Calculated properties

[rev-vdW-DF2//r2SCAN+rVV10] bare (110) face of tungsten, tetrakis(dimethylamido)hafnium adsorbed on a full inhibitor layer of hexanethiol (bound by HexSH → C6H13S* + ½ H2; 6.1 per nm²), 1.48 nm² supercell (remark: not checked against measurements): energy change on adsorption of the intact molecule (negative if bound) = -0.33 eV
[optB88-vdW//r2SCAN+rVV10] bare (0001) face of ruthenium, (1-ethyl-1,4-cyclohexadiene)(ethylbenzene)ruthenium adsorbed on a full inhibitor layer of trimethoxy(propyl)silane (bound by Si(nPr)(OMe)3 → SiC6H15O3* + ½ H2; 1.9 per nm²), 1.57 nm² supercell (remark: not checked against measurements): energy change on adsorption of the intact molecule (negative if bound) = -1.06 eV
[HSE06-D3(BJ)//r2SCAN+rVV10] amorphous WO3 with 4.1 OH per nm² (a model of tungsten's native oxide), H2O adsorbed on a full inhibitor layer of (dimethylamino)trimethylsilane (bound by SiMe3(NMe2) + H* → SiC3H9* + C2H7N; 2.7 per nm²), 1.46 nm² cell (remark: r2SCAN+rVV10 missed its lab check on layers' densities and losses; one patch of a glass that a learned potential made): energy change on adsorption of the intact molecule (negative if bound) = -0.35 eV
[HSE06-D3(BJ)//r2SCAN+rVV10] methyl-functionalized amorphous SiO₂ (model of SiOCH) with 2.8 Si-CH₃/nm² and 1.4 OH/nm², bis(cyclopentadienyl)cobalt adsorbed on a full inhibitor layer of (dimethylamino)trimethylsilane (bound by SiMe3(NMe2) + H* → SiC3H9* + C2H7N; 0.7 per nm²), 1.45 nm² supercell (remark: not checked against measurements; one patch of a glass that a learned potential made; the slab may have a lower form): energy change on adsorption of the intact molecule (negative if bound) = -0.67 eV
[optB88-vdW//r2SCAN+rVV10] bare (110) face of molybdenum, tetrakis(dimethylamido)molybdenum adsorbed on a full inhibitor layer of bis(dimethylamino)dimethylsilane (bound by SiMe2(NMe2)2 → SiC6H17N2* + ½ H2; 2.0 per nm²), 1.54 nm² supercell (remark: not checked against measurements; its electronic state is in doubt): energy change on adsorption of the intact molecule (negative if bound) = -0.72 eV
[rev-vdW-DF2//r2SCAN+rVV10] a-Al₂O₃ surface covered with fluorine at 7.2 atoms/nm², MoO2Cl2 adsorbed on a full inhibitor layer of aniline (bound by aniline → aniline*; 0.9 per nm²), 1.11 nm² supercell (remark: not checked against measurements; includes a rearrangement of the surface; one patch of a glass that a learned potential made; the slab has a lower form): energy change on adsorption of the intact molecule (negative if bound) = -0.75 eV
[r2SCAN+rVV10] amorphous HfO₂ surface with an OH density of 6.7 nm⁻², bis(cyclopentadienyl)dimethylhafnium adsorbed on a full inhibitor layer of bis(dimethylamino)dimethylsilane (bound by SiMe2(NMe2)2 + H* → SiC4H12N* + C2H7N; 1.7 per nm²), less one molecule per cell,, 1.19 nm² supercell (remark: not checked against measurements; one patch of a glass that a learned potential made): energy change on adsorption of the intact molecule (negative if bound) = -1.17 eV
[HSE06-D3(BJ)//r2SCAN+rVV10] amorphous Si3N4 with 4.3 NH2 and 4.3 NH per nm², MoCl5 adsorbed on a full inhibitor layer of acetic acid (bound by AcOH + NH2* → C2H3O2* + NH3; 4.3 per nm²), 1.16 nm² cell (remark: not checked against measurements; one patch of a glass that a learned potential made; the slab has a lower form): energy change on adsorption of the intact molecule (negative if bound) = -0.87 eV